Simulation summary

Mn on Zr's site in HfZrO4 [P21] (an ordered alloy) was studied in DD-RSH-CAM (remark: less sure for a partly filled d or f shell; a charge may not be stable; this method missed its lab check), where its transition level above valence band (+1/0) equals 1.75 eV, its transition level below conduction band (+1/0) equals 4.97 eV, its transition level above valence band (0/-1) equals 1.75 eV and its transition level below conduction band (0/-1) equals 4.97 eV.
Within optB88-vdW//rev-vdW-DF2, the elementary step CHCHCCHCHCHO* + * → CHCHCCHCHCO* + H* on Rh(100) (remark: the same calculation in rev-vdW-DF2 missed its lab check) is found to have an activation barrier from the adsorbed reactant of 0.24 eV.
Within r2SCAN ΔSCF on r2SCAN+rVV10 geometries, a C atom (bonded to 3 F and C) of intact adsorbed CF3COOH on bare monoclinic ZrO2(-111) (coverage 0.75 per nm²) (remark: its lab check passed, but had no case like this; at best metastable, as a reacted form is lower; a bond of the surface opens) is found to have a core-level C 1s binding energy (from the vacuum level of the adsorbate-free surface, calibrated to one measured line) of 296.91 eV.
Within HSE06 ΔSCF on r2SCAN+rVV10 geometries, an O atom (in H5O3Si2; bonded to O and Si; accepting an H bond from O) of the adsorbed product of the step O-SiH2(SiH3)* + O3 → O-SiH(SiH3)(OOOH)* (earlier: Si3H8 binds at O-H and loses SiH3 as SiH4) on α-cristobalite SiO2(101) with 4.9 Q³ silanols/nm² (θ = 0.61 nm⁻²) (remark: its lab check passed, but had no case like this; the product may have lower forms; less sure, as electrons probably drifted into a level that the hole pulls down) is found to have a core-level O 1s binding energy (from the vacuum level of the adsorbate-free surface, calibrated to one measured line) of 538.63 eV and a core-level O 1s binding-energy shift (relative to the substrate's own line) of 0.68 eV.
A Ti atom (in Cl3Ti; bonded to 3 Cl, and to 2 O of the surface) of the adsorbed product of the step O-H* + TiCl4 → O-TiCl3* + HCl on hydroxylated wurtzite ZnO(10-10) with 3.0 terminal OH, 3.0 bridging OH and 3.0 H2O per nm² (θ = 0.75 nm⁻²) was studied in PBEsol ΔSCF on r2SCAN+rVV10 geometries (remark: its lab check passed, but had no case like this; its calibration, in a metal, may not carry over; the product may have lower forms; less sure, as electrons probably drifted into a level that the hole pulls down; less sure for a transition metal in a compound), where its core-level Ti 2p3/2 binding energy (from the vacuum level of the adsorbate-free surface, calibrated to one measured line) equals 461.37 eV.
Within HSE06-D3//r2SCAN+rVV10, ZnEt2 adsorbed on hydroxylated rutile SnO2(110), with 4.7 terminal OH and 4.7 bridging OH per nm² (associative (non-dissociative) adsorption at 0.78 nm⁻²) (remark: not checked against measurements; the gap nearly closes, so it's sensitive to the cell and method; depends on the slab's thickness; at best metastable, as a reacted form is lower in r2SCAN+rVV10) is found to have an adsorption energy (negative if bound) of -0.71 eV.
the reaction RuF5* → RuF4* + F* on Ru/Si-terminated CsCl-type RuSi(110) precovered with 4.1 I per nm² (slab area 0.97 × 10⁻¹⁴ cm² per cell) was studied in harmonic transition-state theory on r2SCAN+rVV10//rev-vdW-DF2 (remark: the same calculation in rev-vdW-DF2 missed its lab check on clean surfaces' barriers; the surface itself rearranges; an adsorbed state may be short-lived; it may split as it lands; the layer rearranges into a higher form than its reference, and a lower one may exist; no saddle, as the path falls straight to the products; may be too fast, as any rise to the separated fragments isn't counted), where its log10 of the forward rate constant in s⁻¹ (200 °C) equals 12.2, its log10 of the forward rate constant in s⁻¹ (300 °C) equals 12.3 and its log10 of the forward rate constant in s⁻¹ (400 °C) equals 12.4.
Within HSE, a N-on-B antisite defect in cubic boron nitride (charge -1, spin 1/2, about Cs symmetry, nucleus: B with 4 N at 1.48 to 1.58 Å, 1.48 Å from the atom with the most spin, mean of 2 alike) (remark: in a test radical the isotropic part was over 25% off the all-electron value) is found to have a principal ¹¹B hyperfine value (smallest in size) of -9.41 MHz, a principal ¹¹B hyperfine value (middle in size) of -14.7 MHz, a principal ¹¹B hyperfine value (largest in size) of -16.8 MHz and a core-polarization part of the isotropic ¹¹B hyperfine coupling of 1.12 MHz.